First-principles data

formula	case	method	remark	dNN(Er–O) at q = +1 [Å]	Er displacement from the ideal lattice site, charge state +1 [Å]
tetragonal PbTiO₃	Er_Ti defect	DFT (r2SCAN)	this charge state isn't settled	2.14	0.05